- tetragonal BaPdPb3 [I4mm, No. 107]: BEEF-vdW cell volume per atom 32.0 Å^3/atom
- Fe3Si [Fm-3m], -3% uniaxial strain along [111]: GGA-PBEsol lattice constant a 5.497 Å, density ρ 7.829 g/cm³, average nearest-neighbor distance 2.320 Å, shortest Si–neighbor distance in the first coordination shell 2.317 Å, d_max from Si to its first coordination shell 2.401 Å, average Poisson strain 0.622 % [experimental value: unstrained Fe3Si (Fm-3m): a = 5.64 Å, density 7.191 g/cm³ (single crystal, 293 K)]
- tetragonal Rb3OsS4 [I4/mmm, No. 139]: LAK (remark: doubtful: it includes the strain energy of another functional's geometry) ΔHf -0.78 eV/atom
- trigonal Cd2ZnS2Te [P3m1, No. 156]: DFT-LDA elastic tensor component C44 15.26 GPa, Voigt-Reuss-Hill Poisson ratio ν_VRH 0.380, polycrystalline longitudinal elastic wave velocity vl 4.135 km/s, vt (polycrystal) 1.820 km/s, Debye temperature derived from elastic moduli 210.5 K
- tetragonal RbMnSb [P4/nmm, No. 129]: r2SCAN+rVV10 magnetic moment 0.00 μB/atom
- C12H10Cl2ZnN2O4 [P-1], +3% uniaxial strain along [100]: HSE06+D3 d_max from O to its first coordination shell 1.235 Å, average Poisson strain -0.630 %
- orthorhombic NbCo6Ti5 [Cmmm, No. 65]: mBEEF (remark: doubtful: the average over energy may be far from the value at the Fermi level itself, and can even change the other way) average DOS within approximately ±0.4 eV of the Fermi level 0.666 states/eV per atom
- tetragonal MgHf3N4 [I4/mmm, No. 139]: r²SCAN (remark: doubtful) cell volume per atom 11.2 Å^3/atom
- monoclinic C10H10Br2O2 [Cc, No. 9], at 2 GPa: r2SCAN+D3(BJ) theoretical minimum direct energy gap 1.685 eV
- LaPd4Al3 [C2/m]: r²SCAN shortest La–neighbor distance in the first coordination shell 3.154 Å, d_max from La to its first coordination shell 3.156 Å
- tetragonal MnSnNi6 [P4/mmm, No. 123]: GGA-PBEsol ΔHf -0.15 eV/atom
- tetragonal KYNb2O6 [I-42m, No. 121]: LAK cell volume per atom 12.9 Å^3/atom
- rhombohedral Pb3CdS2Se2 [R3m, No. 160], -2.25% equibiaxial strain in (11-20), other strain components zero: GW (G₀W₀@r2SCAN) theoretical electronic band gap 0.91 eV
- hexagonal TiNiGe [P-6m2, No. 187]: OFR2 ΔHf -0.60 eV/atom
- orthorhombic Hf2TaSi2Ge [Cmmm, No. 65]: DFT-LDA (remark: doubtful: it includes the strain energy of another functional's geometry) ΔHf -0.43 eV/atom
- tetragonal Al7PSb6 [I-4m2, No. 119], +0.5% uniaxial strain parallel to [100]: N12 cell volume per atom 27.2 Å^3/atom
- Y2Pt4ZnGa3 [P-4m2], -2.4% uniaxial strain along [110]: mBEEF cell volume per atom 17.7 Å^3/atom
- orthorhombic SnSi7C2 [Imm2, No. 44]: PET-OMat-S (machine-learned potential) cell volume per atom 15.9 Å^3/atom
- triclinic HgInBr4 [P-1, No. 2]: rev-vdW-DF2 hole effective mass (harmonic mean over directions) 1.214 mₑ
- tetragonal HfRu2Cu [P4/mmm, No. 123], at 4 GPa: GGA-PBEsol average DOS within approximately ±0.2 eV of the Fermi level 1.104 states/eV per atom, mean Fermi speed 3.421 10⁵ m/s
- NbMnRuGa [F-43m], -4.5% biaxial strain in the (001) plane: DFT-LDA cell volume per atom 13.0 Å^3/atom
- corundum-type V2O3 [R-3c, No. 167], +2.25% [0001]/[11-20] shear strain: r²SCAN average DOS within approximately ±0.2 eV of the Fermi level 0.502 states/eV per atom, spin polarisation of the electronic states near the Fermi level 100 %, highest spin moment of any atom 1.905 Bohr magnetons, elastic strain energy 1.269 meV per atom, τ_shear 1.890 GPa [experimental value: unstrained V2O3 (R-3c): ordered moment 1.2 μB (for V)]
- cubic NaAg3HfTe4 [P-43m, No. 215], +1.6% uniaxial strain parallel to [001]: GGA-PBEsol hole effective mass (harmonic mean over directions) 0.466 mₑ, elastic strain energy 0.669 meV per atom, axial stress under uniaxial loading (tensile positive) 0.469 GPa
- tetragonal BaCdAsF [P4/nmm, No. 129], +1.5% uniaxial strain parallel to [001]: evGW0@PBEsol theoretical electronic band gap 1.70 eV